Computed values

When wurtzite GaN with Be on 25% of the cation sites and Ge on 25% of the cation sites (stress-free, one quasi-random Ga24Be12Ge12N48 cell, single domain) is calculated with DFT-LDA (remark: not checked against measurements), the elastic stiffness coefficient c11 (Voigt notation) is 375 GPa, the elastic stiffness coefficient c12 (Voigt notation) is 125 GPa, the elastic stiffness coefficient c13 (Voigt notation) is 92 GPa, the elastic stiffness coefficient c33 (Voigt notation) is 417 GPa and the elastic stiffness coefficient c44 (Voigt notation) is 105 GPa. We ran r2SCAN meta-GGA on polar orthorhombic (Pca21) ZrO2 with Gd on 12.5% of the cation sites and compensating vacancies on 3.12% of the O sites ((001) film, +2% biaxial strain, Zr28Gd4O62 SQS cell, single domain, axis 1 = long axis, axis 3 ∥ P (fluorite reference)) (remark: not checked against measurements; a more distorted form of the stress-free polar phase is lower) and found that its elastic stiffness coefficient c11 (Voigt notation) is 225 GPa, its elastic stiffness coefficient c22 (Voigt notation) is 317 GPa, its elastic stiffness coefficient c33 (Voigt notation) is 329 GPa, its elastic stiffness coefficient c23 (Voigt notation) is 106 GPa, its elastic stiffness coefficient c13 (Voigt notation) is 72 GPa and its elastic stiffness coefficient c12 (Voigt notation) is 68 GPa. We ran HSE06 hybrid DFT on wurtzite ZnS alloyed with Mg at 4.17% of the cation sites (σ = 0, monodomain, single SQS configuration, Zn46Mg2S48) (remark: not checked against measurements) and found that its elastic stiffness coefficient c11 (Voigt notation) is 121 GPa, its elastic stiffness coefficient c12 (Voigt notation) is 56 GPa, its elastic stiffness coefficient c13 (Voigt notation) is 43 GPa, its elastic stiffness coefficient c33 (Voigt notation) is 140 GPa and its elastic stiffness coefficient c44 (Voigt notation) is 28 GPa. We ran r2SCAN+rVV10 on polar orthorhombic (Pca21) Hf0.25Zr0.75O2 with Gd on 6.25% of the cation sites and compensating vacancies on 1.56% of the O sites (σ = 0, Zr23Hf7Gd2O63 SQS (one configuration), monodomain, direction 1 = longest axis, direction 3 = +P defined from the fluorite structure) (remark: not checked against measurements) and found that its elastic stiffness coefficient c11 (Voigt notation) is 363 GPa, its elastic stiffness coefficient c22 (Voigt notation) is 372 GPa, its elastic stiffness coefficient c33 (Voigt notation) is 366 GPa, its elastic stiffness coefficient c23 (Voigt notation) is 122 GPa, its elastic stiffness coefficient c13 (Voigt notation) is 112 GPa and its elastic stiffness coefficient c12 (Voigt notation) is 145 GPa.